First-principles data

Calculations on a Hf atom (bonded to 4 Br, and to O of the surface) of intact adsorbed HfBr4 on dried amorphous SiO2, with strained, exposed Si and 1.4 free OH per nm² (coverage 0.69 per nm²) with r2SCAN+rVV10 (remark: one small patch, and a learned potential made the glass; the surface is metastable, as it has a lower form; at best metastable, as a reacted form is lower) yield a shortest bond length Hf-Br of 2.46 Å, a longest bond length Hf-Br of 2.52 Å, a bond length Hf-O (to the surface) of 2.29 Å and a height above the adsorbate-free surface's top heavy atom of 0.7 Å. With r2SCAN+rVV10, we obtain for a Hf atom (bonded to 4 Br, and to 3 O of the surface) of intact adsorbed HfBr4 on OH-covered 4H-SiC (0001) face (one OH per topmost silicon atom) (surface coverage 1.02 nm⁻²) (remark: an idealized termination) a shortest bond length Hf-Br of 2.56 Å, a longest bond length Hf-Br of 2.66 Å, a shortest bond length Hf-O (to the surface) of 2.27 Å, a longest bond length Hf-O (to the surface) of 2.44 Å and a height above the adsorbate-free surface's top heavy atom of 1.7 Å. With r2SCAN+rVV10, we obtain for a Hf atom (bonded to 4 Br, and to 2 O of the surface) of intact adsorbed HfBr4 on O(2×1)/Mo(110) with threefold-hollow adsorption at θ_O = 0.5 (surface coverage 0.89 nm⁻²) (remark: partly dissociated, with a bond stretched by over 18%) a shortest bond length Hf-Br of 2.49 Å, a longest bond length Hf-Br of 2.96 Å, a shortest bond length Hf-O (to the surface) of 2.01 Å, a longest bond length Hf-O (to the surface) of 2.02 Å and a height above the adsorbate-free surface's top heavy atom of 1.5 Å. Calculations on a Hf atom (in Br3Hf; bonded to 3 Br, and to Si of the surface) of the adsorbed product of the step Si-H* + HfBr4 → Si-HfBr3* + HBr on H-terminated Si(100)-(2×1) (one H per dimer atom) (surface coverage 0.85 nm⁻²) with r2SCAN+rVV10 (remark: the product may have lower forms) yield a shortest bond length Hf-Br of 2.44 Å, a longest bond length Hf-Br of 2.45 Å, a bond length Hf-Si (to the surface) of 2.65 Å and a height above the adsorbate-free surface's top heavy atom of 2.7 Å.